Simulation summary

Mn5Si3-type Ti$_5$Si$_3$ / r2SCAN+rVV10 / net magnetic moment: 0.00 μB/atom
monoclinic Hf$_2$Zr$_3$N$_4$ in C2/m / r²SCAN / density: 9.58 g/cm³ / energy above competing phases: 39 meV/atom / cohesive energy: 7.17 eV/atom / states at Fermi level: 0.39 per eV per atom
orthorhombic ThScGe$_4$ (102) in Amm2 / RPBE / adsorption energy of whole N2 in RPBE: -0.26 eV
cubic La$_3$ScO$_6$ in Ia$\bar{3}$, neutral O vacancy defect (v$_{O}$) / r²SCAN / change of the net moment by a vacancy: 0.00 μB
monoclinic Ba$_2$SiSe$_2$S$_2$ (10$\bar{1}$) in P2$_1$/m / r²SCAN / ionization energy: 4.55 eV
monoclinic In$_5$Sn$_2$Bi$_5$ (001) in C2/m / r2SCAN+rVV10 / surface energy: 0.49 J/m2
monoclinic Ag$_4$HgGe$_2$S$_7$ in Cc / r²SCAN / density: 5.24 g/cm³ / energy above competing phases: 0 meV/atom / cohesive energy: 3.17 eV/atom; vs experiment: density = 5.321 g/cm³ (monoclinic, calculated from X-ray cell)
Th3GeO8 in I-42m / r²SCAN / shear modulus: 48 GPa / Young's modulus: 132 GPa